Ba2CuAu [P63/mmc]
functional: WC
theoretical energy band gap: 0.00 eV

PtZn2Cu [Cmmm]
functional: DFT-HSE06
theoretical energy band gap: 0.00 eV

Hf2Sn2PtS10 [P-3m1]
functional: DFT-HSE06
theoretical energy band gap: 1.53 eV

InAl2PSb2 [P3m1]
functional: MGGAC
theoretical energy band gap: 0.74 eV

Ti6CoCuRh4 [I4/mmm]
functional: HISS
theoretical energy band gap: 0.00 eV

VWIrPt [Pmmm], using the VWIrNi cell parameters
functional: DFT-r2SCAN
theoretical energy band gap: 0.00 eV

CdB2GeO6 [R-3]
functional: B1WC
theoretical energy band gap: 5.13 eV

CuIn4AlS8 [P-42m]
functional: TASK
theoretical energy band gap: 1.39 eV